Simulation summary

At the hybrid DFT (HSE06) level, BiCuS2 (Pnma) shows a calculated bandgap energy of 1.30 eV. As measured, BiCuS2 (Pnma) has a band gap of 1.65 eV (approximate value).
At the r2SCAN+rVV10 level, FeSeS (001) (Pbca) (spin-paired calculation) shows a γ_surf of 1.17 J/m2.